Calculations on monoclinic Gd3YSc4O12 in Pm, No. 6 with HSE06 yield an electron band mass of 1.59 m₀.
Calculations on tetragonal Al2GeSe in I-42d, No. 122 with r2SCAN yield an electron band mass of 0.34 m₀.
Calculations on a 2D form of monoclinic ScInS3 in P21/m, No. 11 (1 monolayer) with r²SCAN+rVV10 yield an electron band mass of 0.69 m₀.
With LDA, we obtain for Y7ScO12 in Pm an electron band mass of 0.72 m₀.
Calculations on monoclinic Si3Ge2Sn in Cm, No. 8 with vdW-DF2 yield an electron band mass of 0.17 m₀.
Calculations on triclinic SnGeSe2Te2 in P1, No. 1 with HLE16 yield an electron band mass of 0.43 m₀.
Calculations on rhombohedral Sr3GeN3 in R-3, No. 148 with r2SCAN yield an electron band mass of 0.95 m₀.
Calculations on tetragonal Rb3AuI2 in I4/mmm, No. 139 with PBEsol yield an electron band mass of 0.58 m₀.
Calculations on cubic CsRbV2N4 in F-43m, No. 216 with optB86b-vdW yield an electron band mass of 0.21 m₀.
With PBEsol, we obtain for monoclinic Ca4MoW2SeO16 in P2, No. 3 (remark: doubtful) an electron band mass of 4.52 m₀.
With r²SCAN+rVV10, we obtain for a 2D form of orthorhombic CaSn2S5 in Pmmn, No. 59 (number of layers: 3) an electron band mass of 0.29 m₀.
With HSE03, we obtain for rhombohedral InGa2AlO6 in R-3, No. 148 an electron band mass of 0.29 m₀.
Calculations on Cs4Na4Tl4Bi3Sb in R3m with PBEsol (remark: doubtful: the gap is so narrow that the bands may be inverted) yield an electron band mass of 0.28 m₀.
With PBEsol, we obtain for cubic SnSiC4N8 in P-43m, No. 215 an electron band mass of 2.37 m₀.
Calculations on a sheet of HfTiSnS6 in R3 (2 layers) with LDA yield an electron band mass of 0.52 m₀.
With r²SCAN+D3(BJ), we obtain for monoclinic W2Mo3S5Se5 in Cm, No. 8 (remark: doubtful) an electron band mass of 0.67 m₀.